Relaxed structures from a DFT study of O on Si's site at the coherent twin boundary on (111) in Si (Fd-3m)

They can include metastable forms and reference structures, such as a clean host or a free molecule. Learned potentials proposed many of the starting structures, and made any amorphous part.

A guest at one site (OSi287), relaxed in r2SCAN:
288
Lattice="11.5496 -6.6682 0 0 13.3363 0 0 0 37.7546" pbc="T T T"
Si 3.844 0.034 -0.002
Si 9.628 3.37 0.003
Si 0 6.721 0.016
Si 7.705 6.702 -0.001
Si 1.921 10.039 0.003
Si 5.772 -3.289 2.346
Si 9.621 -3.28 2.333
Si -0.001 0.043 2.349
Si 7.695 0.046 2.348
Si 1.928 3.388 2.333
Si 5.777 3.379 2.346
Si 3.853 6.714 2.348
Si 3.839 0.042 2.36
Si 9.629 3.382 2.367
Si -0.001 6.745 2.385
Si 7.709 6.71 2.36
Si 1.92 10.051 2.367
Si 7.702 -4.397 3.126
Si 5.77 -1.067 3.135
Si 9.624 -1.059 3.131
Si 0 2.279 3.097
Si 3.847 2.272 3.126
Si 7.699 2.267 3.138
Si 1.925 5.61 3.131
Si 5.779 5.601 3.135
Si 3.85 8.936 3.138
Si 1.914 -1.067 3.161
Si 9.635 5.601 3.161
Si 0 8.974 3.212
Si -0.001 2.29 5.438
Si 7.699 -4.381 5.482
Si 1.908 -1.051 5.527
Si 5.763 -1.062 5.492
Si 9.626 -1.049 5.485
Si 3.848 2.287 5.482
Si 7.696 2.27 5.496
Si 1.922 5.62 5.485
Si 5.785 5.605 5.492
Si 9.64 5.617 5.527
Si 3.852 8.939 5.496
Si -0.001 9.027 5.604
Si 9.64 -5.482 6.252
Si 3.839 -2.178 6.283
Si 7.699 -2.164 6.267
Si 1.909 1.186 6.252
Si 5.761 1.161 6.274
Si 9.626 1.171 6.287
Si 0 4.501 6.258
Si 3.85 4.505 6.268
Si 7.709 4.491 6.283
Si 1.923 7.84 6.287
Si 5.787 7.829 6.273
Si 0 11.274 6.491
Si 9.814 -5.455 8.577
Si 3.835 -2.187 8.636
Si 7.695 -2.191 8.616
Si 5.7 1.142 8.625
Si 9.601 1.131 8.635
Si 1.734 1.213 8.578
Si 0 4.523 8.611
Si 3.854 4.478 8.617
Si 7.713 4.48 8.636
Si 1.95 7.802 8.635
Si 5.848 7.81 8.624
Si -0.001 11.196 8.945
Si 5.778 -3.304 9.413
Si 9.646 -3.278 9.395
Si 3.702 0.048 9.385
Si 7.653 0.02 9.415
Si 1.903 3.389 9.395
Si 5.77 3.365 9.413
Si 0 6.716 9.419
Si 3.895 6.691 9.415
Si 7.847 6.715 9.385
Si 9.598 3.326 9.462
Si 1.951 9.996 9.463
O 11.547 5.84 10.009
Si -0.001 13.051 11.608
Si 9.638 -3.389 11.761
Si 7.69 -0.058 11.784
Si 3.84 -0.038 11.754
Si 1.911 3.279 11.761
Si 5.775 3.295 11.785
Si 9.601 3.26 11.829
Si 0 6.63 11.792
Si 3.859 6.611 11.784
Si 7.708 6.631 11.754
Si 1.948 9.928 11.829
Si 5.774 9.963 11.786
Si 1.858 1.009 12.446
Si 9.69 7.678 12.447
Si 7.709 -2.284 12.566
Si 9.609 1.041 12.589
Si 5.768 1.065 12.558
Si -0.001 4.399 12.564
Si 3.84 4.384 12.566
Si 7.692 4.413 12.579
Si 1.939 7.709 12.59
Si 5.781 7.733 12.558
Si 3.856 11.081 12.579
Si -0.001 10.973 12.656
Si 1.886 1.041 14.841
Si 9.663 7.709 14.841
Si 7.705 -2.276 14.92
Si 5.768 1.063 14.914
Si 9.617 1.056 14.94
Si 0 4.4 14.92
Si 3.844 4.392 14.92
Si 7.694 4.407 14.93
Si 1.932 7.724 14.94
Si 5.782 7.731 14.914
Si 3.855 11.075 14.931
Si 0 11.039 14.986
Si 5.782 -1.157 15.71
Si 9.624 -1.165 15.717
Si 0 2.169 15.684
Si 3.819 2.155 15.666
Si 7.69 2.18 15.706
Si 1.925 5.503 15.717
Si 5.767 5.511 15.71
Si 9.624 5.514 15.708
Si -0.001 8.817 15.738
Si 3.858 8.848 15.707
Si 7.729 8.824 15.666
Si 1.925 12.182 15.708
Si 0 2.179 18.049
Si 3.835 2.173 18.037
Si 7.714 8.841 18.037
Si 9.625 -1.155 18.073
Si 5.779 -1.149 18.066
Si 7.695 2.185 18.064
Si 1.925 5.514 18.073
Si 5.77 5.519 18.066
Si 9.623 5.523 18.066
Si 0 8.84 18.087
Si 3.854 8.853 18.064
Si 1.926 12.191 18.066
Si 9.627 -3.379 18.846
Si 1.922 3.289 18.846
Si 5.761 3.291 18.837
Si 5.788 9.959 18.837
Si 3.852 -0.038 18.851
Si 7.701 -0.036 18.855
Si 9.622 3.298 18.85
Si 0 6.621 18.866
Si 3.848 6.632 18.855
Si 7.697 6.63 18.852
Si 1.927 9.966 18.85
Si 0 13.301 18.852
Si 9.626 -3.366 21.207
Si 3.851 -0.027 21.21
Si 7.7 -0.027 21.212
Si 1.924 3.302 21.207
Si 5.768 3.303 21.2
Si 9.623 3.307 21.209
Si 0 6.636 21.221
Si 3.849 6.641 21.212
Si 7.698 6.641 21.21
Si 1.927 9.975 21.209
Si 5.782 9.972 21.2
Si 0 13.31 21.21
Si 7.702 -2.25 21.995
Si 1.926 1.083 21.999
Si 5.774 1.086 21.998
Si 9.625 1.086 21.999
Si 0 4.413 21.999
Si 3.848 4.418 21.995
Si 7.694 4.417 21.991
Si 1.925 7.754 21.999
Si 5.775 7.754 21.998
Si 9.624 7.751 21.999
Si 0 11.087 21.995
Si 3.855 11.085 21.991
Si 7.701 -2.239 24.354
Si 1.925 1.095 24.357
Si 5.775 1.096 24.356
Si 9.625 1.096 24.357
Si 0 4.427 24.358
Si 3.849 4.429 24.354
Si 7.697 4.429 24.352
Si 1.925 7.764 24.357
Si 5.775 7.764 24.356
Si 9.625 7.763 24.357
Si 0 11.098 24.354
Si 3.853 11.097 24.352
Si 5.776 -1.126 25.141
Si 9.625 -1.126 25.142
Si 0 2.206 25.145
Si 3.85 2.208 25.143
Si 7.699 2.209 25.143
Si 1.925 5.542 25.142
Si 5.774 5.542 25.141
Si 9.623 5.541 25.141
Si 0 8.877 25.143
Si 3.85 8.877 25.143
Si 7.7 8.877 25.143
Si 1.926 12.209 25.141
Si 5.775 -1.115 27.499
Si 9.625 -1.115 27.499
Si 0 2.219 27.501
Si 3.85 2.22 27.5
Si 7.7 2.22 27.5
Si 1.926 5.553 27.499
Si 5.775 5.553 27.499
Si 9.625 5.552 27.498
Si 0 8.888 27.5
Si 3.851 8.888 27.5
Si 7.7 8.888 27.5
Si 1.926 12.221 27.498
Si 9.625 -3.336 28.291
Si 3.85 -0.002 28.289
Si 7.7 -0.002 28.29
Si 1.925 3.332 28.291
Si 5.775 3.332 28.29
Si 9.625 3.332 28.291
Si 0 6.666 28.289
Si 3.85 6.666 28.29
Si 7.7 6.666 28.289
Si 1.925 10 28.291
Si 5.775 10 28.29
Si 0 13.334 28.29
Si 5.775 -3.323 30.668
Si 9.625 -3.322 30.669
Si 0 0.012 30.669
Si 3.849 0.011 30.666
Si 7.699 0.011 30.668
Si 1.925 3.346 30.669
Si 5.775 3.345 30.668
Si 9.625 3.345 30.668
Si 0 6.679 30.667
Si 3.851 6.679 30.668
Si 7.701 6.679 30.666
Si 1.925 10.013 30.668
Si 7.7 -4.433 31.457
Si 1.925 -1.099 31.458
Si 5.774 -1.099 31.457
Si 9.625 -1.098 31.458
Si 0 2.237 31.461
Si 3.85 2.235 31.457
Si 7.7 2.235 31.46
Si 1.925 5.571 31.458
Si 5.777 5.57 31.457
Si 9.625 5.569 31.458
Si 0 8.903 31.458
Si 3.851 8.903 31.46
Si 7.7 -4.422 33.814
Si 1.924 -1.088 33.815
Si 5.772 -1.088 33.814
Si 9.624 -1.086 33.815
Si 3.849 2.246 33.814
Si 7.699 2.245 33.818
Si 0 2.25 33.82
Si 1.925 5.582 33.815
Si 5.778 5.58 33.814
Si 9.626 5.58 33.815
Si 0 8.913 33.815
Si 3.85 8.913 33.818
Si 9.625 -5.532 34.601
Si 3.847 -2.198 34.604
Si 7.698 -2.197 34.597
Si 1.925 1.136 34.601
Si 5.773 1.135 34.603
Si 9.625 1.137 34.605
Si 0 4.478 34.607
Si 3.852 4.471 34.597
Si 7.702 4.47 34.604
Si 1.925 7.805 34.605
Si 5.777 7.803 34.603
Si 0 11.137 34.601
Si 9.626 -5.522 36.959
Si 3.845 -2.189 36.964
Si 7.696 -2.186 36.953
Si 1.923 1.147 36.959
Si 5.77 1.144 36.962
Si 9.624 1.149 36.965
Si 0 4.494 36.969
Si 3.853 4.483 36.953
Si 7.704 4.479 36.964
Si 1.925 7.817 36.965
Si 5.779 7.813 36.962
Si 0 11.146 36.96
Si 5.773 -3.298 37.743
Si 9.622 -3.293 37.735
Si 0 0.033 37.745
Si 7.698 0.037 37.745
Si 1.928 3.375 37.735
Si 5.776 3.37 37.743
Si 3.852 6.705 37.745

A guest at one site (OSi287), relaxed in r2SCAN:
288
Lattice="11.5496 -6.6682 0 0 13.3363 0 0 0 37.7546" pbc="T T T"
Si 5.815 -3.357 0.015
Si 9.649 -3.351 0.004
Si 1.947 3.315 0.002
Si 9.653 3.325 0.002
Si 7.727 6.656 0.004
Si 0.032 -0.019 2.349
Si 3.897 -0.021 2.332
Si 5.81 3.316 2.349
Si 0.033 6.646 2.349
Si 1.966 9.971 2.332
Si 5.832 -3.368 2.384
Si 9.657 -3.357 2.367
Si 7.737 -0.017 2.351
Si 1.95 3.307 2.363
Si 9.66 3.325 2.363
Si 3.883 6.643 2.351
Si 7.735 6.651 2.367
Si 1.973 -1.139 3.086
Si 5.817 -1.134 3.136
Si 9.659 -1.129 3.144
Si 3.887 2.199 3.128
Si 7.736 2.207 3.139
Si 1.956 5.533 3.139
Si 5.807 5.535 3.144
Si 0.039 8.871 3.127
Si 3.89 8.865 3.136
Si 7.763 -4.482 3.205
Si 0.024 2.194 3.16
Si 9.661 5.55 3.161
Si 1.983 -1.146 5.424
Si 5.824 -1.14 5.491
Si 9.663 -1.129 5.504
Si 0.03 2.182 5.527
Si 3.903 2.197 5.483
Si 7.744 2.211 5.496
Si 1.957 5.523 5.496
Si 5.809 5.531 5.504
Si 9.675 5.55 5.527
Si 0.048 8.856 5.482
Si 3.898 8.862 5.491
Si 7.796 -4.502 5.595
Si 1.979 1.066 6.224
Si 0.066 11.088 6.224
Si 3.895 -2.249 6.263
Si 7.747 -2.25 6.295
Si 5.824 1.087 6.272
Si 9.669 1.102 6.281
Si 0.03 4.415 6.288
Si 3.88 4.411 6.281
Si 7.741 4.434 6.288
Si 1.97 7.749 6.272
Si 5.822 7.751 6.295
Si 9.738 -5.622 6.483
Si 1.904 0.786 8.549
Si 0.271 11.293 8.548
Si 3.928 -2.269 8.619
Si 7.741 -2.213 8.645
Si 5.816 1.105 8.622
Si 9.708 1.204 8.633
Si 3.81 4.326 8.633
Si 0.013 4.407 8.641
Si 7.739 4.452 8.641
Si 1.95 7.746 8.622
Si 5.786 7.737 8.645
O 0.782 -0.452 8.815
Si 9.723 -5.614 8.931
Si 5.826 -3.365 9.422
Si 3.917 -0.053 9.407
Si 7.761 0.043 9.416
Si 1.851 3.12 9.391
Si 5.8 3.322 9.416
Si 9.772 3.504 9.391
Si 3.842 6.592 9.416
Si 0.024 6.651 9.416
Si 2.004 9.97 9.407
Si 9.638 -3.334 9.473
Si 7.706 6.655 9.473
Si 11.314 -6.533 11.589
Si 5.737 -3.313 11.794
Si 9.565 -3.272 11.834
Si 3.78 0.017 11.772
Si 7.647 0.045 11.786
Si 11.508 0.021 11.788
Si 1.877 3.339 11.757
Si 5.735 3.358 11.788
Si 9.596 3.373 11.757
Si 3.784 6.69 11.786
Si 7.615 6.688 11.834
Si 1.875 10.053 11.772
Si 1.787 1.108 12.467
Si 11.483 4.566 12.467
Si 9.514 -5.494 12.619
Si 3.806 -2.198 12.571
Si 7.639 -2.169 12.59
Si 11.519 -2.199 12.582
Si 5.705 1.139 12.57
Si 9.581 1.148 12.559
Si 3.796 4.463 12.559
Si 7.663 4.458 12.582
Si 1.865 7.824 12.57
Si 5.697 7.804 12.59
Si 3.808 -2.199 14.926
Si 7.652 -2.186 14.941
Si 11.516 -2.197 14.933
Si 1.845 1.115 14.859
Si 5.724 1.135 14.924
Si 9.584 1.144 14.915
Si 3.8 4.464 14.915
Si 7.66 4.461 14.933
Si 11.506 4.512 14.859
Si 1.879 7.811 14.924
Si 5.719 7.802 14.941
Si 9.564 -5.522 14.963
Si 7.639 -4.411 15.726
Si 11.507 -4.423 15.707
Si 1.878 -1.085 15.693
Si 5.726 -1.083 15.721
Si 9.588 -1.08 15.708
Si 3.778 2.234 15.674
Si 7.654 2.241 15.713
Si 11.504 2.278 15.674
Si 1.886 5.587 15.713
Si 5.729 5.572 15.708
Si 9.584 5.582 15.708
Si 3.8 8.918 15.721
Si 3.798 2.237 18.043
Si 11.512 2.26 18.044
Si 7.657 -4.42 18.08
Si 11.516 -4.426 18.067
Si 1.886 -1.089 18.057
Si 5.736 -1.088 18.076
Si 9.591 -1.086 18.066
Si 7.662 2.24 18.069
Si 1.891 5.581 18.069
Si 5.736 5.573 18.066
Si 9.591 5.576 18.067
Si 3.81 8.913 18.076
Si 11.516 0.033 18.841
Si 5.729 3.347 18.841
Si 11.515 -6.648 18.854
Si 5.734 -3.31 18.864
Si 9.591 -3.312 18.851
Si 3.808 0.022 18.851
Si 7.665 0.019 18.858
Si 1.889 3.356 18.852
Si 9.588 3.354 18.853
Si 3.816 6.688 18.858
Si 7.664 6.686 18.851
Si 1.885 10.027 18.851
Si 11.523 -6.653 21.213
Si 5.746 -3.317 21.22
Si 9.599 -3.317 21.21
Si 3.82 0.017 21.211
Si 7.674 0.015 21.215
Si 11.524 0.022 21.204
Si 5.743 3.346 21.204
Si 9.598 3.349 21.212
Si 1.899 3.35 21.211
Si 3.824 6.684 21.215
Si 7.673 6.683 21.21
Si 1.895 10.02 21.211
Si 9.599 -5.542 21.997
Si 3.821 -2.206 22.001
Si 7.675 -2.208 22.001
Si 11.524 -2.203 21.993
Si 1.898 1.128 22.001
Si 5.748 1.125 21.998
Si 9.6 1.127 22
Si 3.824 4.46 22
Si 7.67 4.458 21.993
Si 11.522 4.461 22.001
Si 1.9 7.796 21.998
Si 5.75 7.794 22.001
Si 9.608 -5.546 24.356
Si 3.832 -2.211 24.359
Si 7.684 -2.213 24.359
Si 11.533 -2.21 24.354
Si 1.908 1.122 24.359
Si 5.758 1.121 24.357
Si 9.609 1.122 24.358
Si 3.834 4.455 24.358
Si 7.681 4.454 24.354
Si 11.532 4.456 24.359
Si 1.908 7.79 24.357
Si 5.759 7.789 24.359
Si 7.685 -4.436 25.146
Si 11.533 -4.434 25.143
Si 1.908 -1.101 25.146
Si 5.759 -1.102 25.144
Si 9.61 -1.102 25.145
Si 3.835 2.232 25.145
Si 7.684 2.232 25.144
Si 11.535 2.232 25.145
Si 1.91 5.567 25.144
Si 5.76 5.566 25.145
Si 9.607 5.566 25.143
Si 3.834 8.901 25.144
Si 7.694 -4.441 27.502
Si 11.543 -4.44 27.501
Si 1.919 -1.107 27.503
Si 5.769 -1.107 27.501
Si 9.619 -1.107 27.502
Si 3.844 2.227 27.502
Si 7.694 2.227 27.501
Si 11.544 2.227 27.502
Si 1.919 5.561 27.501
Si 5.769 5.561 27.502
Si 9.618 5.562 27.501
Si 3.844 8.895 27.501
Si 11.544 -6.664 28.292
Si 5.77 -3.331 28.291
Si 9.62 -3.33 28.293
Si 3.845 0.003 28.293
Si 7.695 0.004 28.292
Si 11.545 0.004 28.292
Si 1.92 3.337 28.291
Si 5.77 3.338 28.292
Si 9.62 3.338 28.291
Si 3.845 6.671 28.292
Si 7.695 6.672 28.293
Si 1.92 10.006 28.293
Si 5.781 -3.337 30.669
Si 9.631 -3.336 30.671
Si 0.007 -0.003 30.67
Si 3.857 -0.003 30.67
Si 7.707 -0.002 30.67
Si 1.931 3.33 30.668
Si 5.781 3.332 30.67
Si 9.632 3.332 30.668
Si 0.006 6.665 30.67
Si 3.856 6.665 30.67
Si 7.705 6.665 30.671
Si 1.932 9.999 30.67
Si 7.707 -4.449 31.46
Si 1.934 -1.116 31.463
Si 5.784 -1.115 31.46
Si 9.632 -1.114 31.462
Si 0.007 2.219 31.46
Si 3.857 2.219 31.459
Si 7.709 2.221 31.459
Si 1.932 5.552 31.459
Si 5.782 5.553 31.462
Si 9.632 5.554 31.46
Si 0.008 8.888 31.459
Si 3.858 8.887 31.46
Si 7.715 -4.454 33.817
Si 1.945 -1.122 33.821
Si 5.793 -1.121 33.816
Si 9.641 -1.119 33.82
Si 0.015 2.213 33.817
Si 3.866 2.213 33.816
Si 7.718 2.217 33.815
Si 1.94 5.545 33.815
Si 5.79 5.548 33.82
Si 9.641 5.549 33.817
Si 0.016 8.882 33.816
Si 3.868 8.88 33.816
Si 9.641 -5.566 34.604
Si 3.874 -2.236 34.607
Si 7.718 -2.233 34.606
Si 1.942 1.102 34.603
Si 5.795 1.103 34.598
Si 9.643 1.104 34.605
Si 0.016 4.434 34.606
Si 3.866 4.434 34.605
Si 7.718 4.438 34.606
Si 1.943 7.767 34.598
Si 5.793 7.77 34.606
Si 0.018 11.104 34.603
Si 9.648 -5.57 36.963
Si 3.887 -2.244 36.968
Si 7.727 -2.238 36.967
Si 1.951 1.096 36.961
Si 5.806 1.099 36.954
Si 9.651 1.101 36.965
Si 0.023 4.427 36.966
Si 3.872 4.428 36.965
Si 7.727 4.435 36.966
Si 1.951 7.759 36.954
Si 5.802 7.764 36.967
Si 0.027 11.099 36.961
Si 0.024 -0.014 37.746
Si 3.884 -0.015 37.734
Si 7.728 -0.014 37.748
Si 5.803 3.32 37.746
Si 0.026 6.651 37.746
Si 3.876 6.65 37.748
Si 1.955 9.98 37.734

A guest at one site (OSi287), relaxed in r2SCAN:
288
Lattice="11.5496 -6.6682 0 0 13.3363 0 0 0 37.7546" pbc="T T T"
Si 5.794 -3.326 0
Si 9.658 -3.334 0.03
Si 0.021 0.012 0.012
Si 3.861 0.009 0.006
Si 7.717 0.008 -0.003
Si 1.938 3.34 0.006
Si 5.789 3.342 0.005
Si 0.016 6.681 0
Si 3.865 6.68 -0.003
Si 1.942 10.031 0.03
Si 5.799 -3.325 2.357
Si 9.674 -3.34 2.402
Si 0.026 0.015 2.376
Si 3.864 0.012 2.367
Si 7.721 0.008 2.353
Si 1.943 3.341 2.367
Si 5.794 3.345 2.365
Si 9.648 3.349 2.35
Si 0.02 6.685 2.357
Si 3.867 6.683 2.353
Si 7.724 6.681 2.35
Si 1.944 10.048 2.403
Si 7.725 -4.437 3.148
Si 5.794 -1.101 3.137
Si 9.648 -1.102 3.142
Si 3.864 2.231 3.148
Si 7.726 2.234 3.133
Si 1.944 5.568 3.137
Si 5.797 5.575 3.133
Si 9.646 5.569 3.142
Si 0.02 8.909 3.148
Si 3.869 8.906 3.142
Si 1.943 -1.052 3.224
Si 0.06 2.209 3.224
Si 7.731 -4.436 5.502
Si 5.79 -1.098 5.491
Si 9.64 -1.1 5.494
Si 3.891 2.247 5.509
Si 7.74 2.239 5.486
Si 1.944 5.564 5.49
Si 5.809 5.584 5.486
Si 9.651 5.572 5.496
Si 0.023 8.913 5.502
Si 3.867 8.899 5.494
Si 1.947 -1.029 5.624
Si 0.082 2.202 5.623
Si 9.65 -5.553 6.308
Si 3.864 -2.215 6.274
Si 7.712 -2.212 6.271
Si 5.818 1.131 6.258
Si 9.651 1.119 6.282
Si 0.014 4.454 6.274
Si 3.888 4.473 6.258
Si 7.725 4.46 6.273
Si 1.941 7.785 6.272
Si 5.795 7.799 6.282
Si 0.016 11.134 6.308
Si 2.059 1.189 6.548
O 2.501 1.446 8.356
Si 7.685 -2.238 8.621
Si 3.767 -2.115 8.613
Si 5.754 1.131 8.602
Si 9.618 1.058 8.633
Si 0.052 4.32 8.613
Si 3.856 4.419 8.602
Si 7.714 4.454 8.624
Si 1.904 7.774 8.621
Si 5.726 7.8 8.633
Si 11.517 4.463 8.656
Si 9.624 7.743 8.656
Si 3.678 0.205 9.252
Si 2.017 3.084 9.251
Si 9.614 -3.364 9.402
Si 5.713 -3.278 9.407
Si 7.661 -0.024 9.409
Si 5.793 3.345 9.393
Si 9.621 3.3 9.418
Si 0.017 6.587 9.407
Si 3.81 6.647 9.409
Si 7.668 6.683 9.418
Si 11.545 6.665 9.434
Si 1.893 10.008 9.402
Si 3.761 0.039 11.665
Si 1.915 3.238 11.665
Si 9.599 -3.349 11.774
Si 7.661 -0.014 11.779
Si 11.532 -0.028 11.775
Si 5.768 3.33 11.765
Si 9.607 3.316 11.785
Si 3.818 6.642 11.779
Si 11.503 6.641 11.773
Si 7.675 6.662 11.785
Si 1.899 9.987 11.774
Si 5.742 10.001 11.775
Si 3.813 -2.195 12.511
Si 5.716 1.101 12.52
Si 0.006 4.4 12.511
Si 3.811 4.4 12.52
Si 7.674 -2.236 12.565
Si 1.867 1.078 12.59
Si 9.599 1.088 12.561
Si 7.685 4.437 12.569
Si 11.529 4.428 12.575
Si 1.9 7.764 12.565
Si 5.742 7.769 12.561
Si 9.599 7.771 12.575
Si 11.548 -2.251 14.884
Si 7.679 -2.236 14.918
Si 1.903 1.099 14.941
Si 5.737 1.097 14.89
Si 9.604 1.093 14.916
Si 3.819 4.42 14.89
Si 7.679 4.434 14.921
Si 11.53 4.43 14.927
Si 1.903 7.768 14.918
Si 5.749 7.771 14.916
Si 9.602 7.77 14.927
Si 3.825 11.126 14.884
Si 11.527 -4.457 15.711
Si 5.752 -1.119 15.693
Si 9.618 -1.135 15.685
Si 3.829 2.211 15.708
Si 7.67 2.204 15.687
Si 11.527 2.207 15.708
Si 1.907 5.54 15.693
Si 5.744 5.541 15.687
Si 9.604 5.545 15.709
Si 3.826 8.897 15.685
Si 7.675 8.879 15.708
Si 1.904 12.212 15.711
Si 9.615 -1.127 18.05
Si 3.832 8.89 18.05
Si 11.532 -4.453 18.068
Si 5.757 -1.119 18.055
Si 3.835 2.214 18.066
Si 7.678 2.209 18.051
Si 11.532 2.21 18.066
Si 1.909 5.545 18.055
Si 5.752 5.545 18.051
Si 9.607 5.547 18.065
Si 7.68 8.882 18.066
Si 1.91 12.214 18.068
Si 7.687 -0.013 18.839
Si 11.535 -0.013 18.848
Si 5.76 3.325 18.849
Si 9.604 3.322 18.846
Si 3.832 6.664 18.839
Si 7.679 6.657 18.846
Si 5.756 9.996 18.848
Si 9.607 -3.344 18.852
Si 3.835 -0.009 18.852
Si 1.91 3.326 18.852
Si 11.533 6.659 18.852
Si 1.908 9.992 18.852
Si 9.612 -3.34 21.211
Si 3.839 -0.006 21.211
Si 7.69 -0.008 21.202
Si 11.539 -0.009 21.208
Si 1.914 3.328 21.211
Si 5.764 3.328 21.209
Si 9.611 3.326 21.207
Si 3.838 6.664 21.202
Si 7.685 6.66 21.207
Si 11.538 6.662 21.211
Si 1.913 9.995 21.211
Si 5.761 9.997 21.208
Si 7.687 -2.228 21.997
Si 11.538 -2.23 21.999
Si 1.914 1.105 21.998
Si 5.766 1.105 21.995
Si 9.614 1.103 21.995
Si 3.84 4.441 21.995
Si 7.688 4.439 21.998
Si 11.537 4.438 21.996
Si 1.914 7.772 21.997
Si 5.762 7.774 21.995
Si 9.612 7.772 21.996
Si 3.838 11.108 21.999
Si 7.693 -2.226 24.357
Si 11.543 -2.227 24.359
Si 1.919 1.108 24.358
Si 5.77 1.108 24.356
Si 9.618 1.107 24.356
Si 3.844 4.443 24.356
Si 7.694 4.442 24.358
Si 11.543 4.441 24.357
Si 1.919 7.775 24.357
Si 5.768 7.776 24.356
Si 9.618 7.776 24.357
Si 3.843 11.11 24.359
Si 11.544 -4.449 25.145
Si 5.769 -1.114 25.146
Si 9.619 -1.115 25.145
Si 3.845 2.22 25.144
Si 7.695 2.219 25.145
Si 11.544 2.219 25.144
Si 1.919 5.553 25.146
Si 5.769 5.554 25.145
Si 9.619 5.553 25.146
Si 3.844 8.887 25.145
Si 7.693 8.888 25.144
Si 1.919 12.222 25.145
Si 7.699 -4.446 27.503
Si 1.924 -1.111 27.504
Si 5.774 -1.112 27.504
Si 9.624 -1.111 27.504
Si 0 2.222 27.504
Si 3.849 2.223 27.503
Si 7.699 2.222 27.504
Si 1.924 5.557 27.504
Si 5.774 5.557 27.504
Si 9.624 5.556 27.504
Si -0.001 8.89 27.503
Si 3.849 8.89 27.504
Si 5.775 -3.334 28.295
Si 9.624 -3.334 28.294
Si 0 0 28.295
Si 3.85 0 28.295
Si 7.699 0 28.296
Si 1.925 3.335 28.295
Si 5.775 3.334 28.294
Si 9.625 3.334 28.295
Si 0 6.668 28.295
Si 3.849 6.668 28.296
Si 7.7 6.668 28.295
Si 1.925 10.002 28.294
Si 5.781 -3.331 30.675
Si 9.63 -3.331 30.672
Si 0.006 0.003 30.674
Si 3.857 0.003 30.675
Si 7.705 0.003 30.675
Si 1.931 3.339 30.675
Si 5.78 3.337 30.672
Si 9.63 3.338 30.675
Si 0.006 6.672 30.675
Si 3.855 6.672 30.675
Si 7.705 6.671 30.675
Si 1.93 10.006 30.672
Si 7.707 -4.442 31.465
Si 1.932 -1.108 31.464
Si 5.783 -1.109 31.47
Si 9.631 -1.108 31.465
Si 0.007 2.227 31.464
Si 3.856 2.227 31.464
Si 7.705 2.226 31.465
Si 1.931 5.563 31.47
Si 5.78 5.56 31.465
Si 9.631 5.561 31.467
Si 0.007 8.896 31.465
Si 3.856 8.895 31.465
Si 7.713 -4.44 33.824
Si 1.937 -1.105 33.821
Si 5.789 -1.108 33.83
Si 9.636 -1.106 33.823
Si 0.012 2.23 33.821
Si 3.86 2.229 33.822
Si 7.709 2.228 33.822
Si 1.935 5.568 33.83
Si 5.784 5.562 33.822
Si 9.636 5.564 33.825
Si 0.011 8.9 33.824
Si 3.86 8.898 33.823
Si 9.639 -5.549 34.612
Si 3.861 -2.216 34.613
Si 7.718 -2.22 34.619
Si 1.936 1.118 34.608
Si 5.785 1.117 34.612
Si 9.636 1.118 34.607
Si 0.011 4.452 34.613
Si 3.86 4.451 34.612
Si 7.71 4.451 34.609
Si 1.936 7.794 34.619
Si 5.786 7.786 34.607
Si 0.014 11.123 34.612
Si 9.646 -5.547 36.973
Si 3.866 -2.213 36.973
Si 7.728 -2.221 36.983
Si 1.94 1.12 36.967
Si 5.788 1.119 36.972
Si 9.64 1.121 36.965
Si 0.017 4.455 36.973
Si 3.863 4.454 36.972
Si 7.714 4.454 36.968
Si 1.94 7.803 36.983
Si 5.791 7.789 36.965
Si 0.019 11.128 36.973
Si 9.643 3.345 37.749
Si 7.718 6.679 37.749
